First-principles data

* TaCsI₆ [No. 15]: r2SCAN+rVV10 ratio of bulk modulus to shear modulus 1.64, longitudinal sound velocity 2.13 km s⁻¹, transverse sound velocity 1.23 km s⁻¹, Debye sound velocity vD 1.37 km s⁻¹, θD 119 K, minimum phonon thermal conductivity 0.22 W/m-K
* Sr2CuZn6Al [R-3m]: DFT-r2SCAN real permittivity ε′ at 633 nm -8.9, imaginary dielectric function ε2(633 nm) 24
* Bi₂O₅B [No. 36]: DFT-r2SCAN nearest-neighbour B–O distance 1.37 Å, nearest-neighbour Bi–O distance 2.24 Å
* Sc₈NSe₃S₃ [No. 166]: DFT-r2SCAN mean atomic volume 19 Å³/atom
* Ca5ScMg6 [Immm]: DFT-r2SCAN plasma frequency ωp 4.16 eV, root mean square (RMS) electron velocity on the Fermi surface 5.08 ×10⁵ m/s, ρλ 15.4 ×10⁻¹⁶ Ω m², min. plasma freq. 3.98 eV, maximum plasma energy ħω_p 4.39 eV, ρ0λ along the best axis 14.4 ×10⁻¹⁶ Ω m²
* Al₄Ir₂NiCa [No. 166]: DFT-r2SCAN N(EF) with SOC 0.42 per eV per atom, cohesive energy per atom with spin-orbit coupling (SOC) 4.96 eV/atom
* Sr₅As₂OSe [No. 36]: r2SCAN+rVV10 shear modulus 21.6 GPa, Young's modulus E 55.1 GPa, Poisson's ratio 0.27, ρ_calc 4.44 g cm⁻³, bulk modulus (K) 38.6 GPa, elastic anisotropy index Aᵁ 0.85
* Fr4HfS4 [I-42m]: r2SCAN+rVV10 energy offset between the first and second valence bands 0.00 eV
* KCs₃Se₄ [No. 71]: r2SCAN+rVV10 principal EFG component Vzz at the K site 4.72 ×10²¹ V/m², asymmetry parameter of the electric field gradient at K 0.16, K quadrupolar coupling magnitude 6.89 MHz, highest nuclear quadrupole resonance frequency of potassium 3.46 MHz, principal EFG component Vzz at the Se site 61.4 ×10²¹ V/m², asymmetry parameter of the electric field gradient at Se 0.00
* Pd₂NiCa₈ [No. 8]: DFT-r2SCAN D(EF) 0.48 per eV per atom
* BiInPd₂ [No. 123]: DFT-r2SCAN ρλ figure of merit along the worst transport axis 12.5 ×10⁻¹⁶ Ω m²
* GaAgCoLa₂ [No. 11]: DFT-r2SCAN mean atomic volume 24 Å³/atom